Computed values

Calculations on the (11-22) facet of Sr3Mg16 in P63/mmc, hexagonal with DFT (r2SCAN) yield a γ_surf of 0.75 J m⁻². Calculations on the (0001) surface of MgCdBr4 in R-3m with DFT (r2SCAN) yield a γ_surf of 0.02 J m⁻². With DFT (r2SCAN), we obtain for the (210) facet of MoCoP in Pnma, orthorhombic a γ_surf of 2.04 J m⁻². With DFT (r2SCAN), we obtain for the (230) facet of Na3VO4 in Pmn21, orthorhombic a γ_surf of 0.43 J m⁻². Calculations on the (0001) surface of SrBe3O4 in P-62c with DFT (r2SCAN) yield a γ_surf of 0.96 J m⁻². With r²SCAN+rVV10, we obtain for the (100) facet of Tl2ZnSnTe4 in I-42m, tetragonal a γ_surf of 0.32 J m⁻². With r²SCAN+rVV10, we obtain for the (210) surface of Fe9Co7 in Pm-3m a γ_surf of 3.27 J m⁻². Calculations on the (111) facet of TiTaN in P2/m, monoclinic with DFT (r2SCAN) yield a γ_surf of 2.59 J m⁻².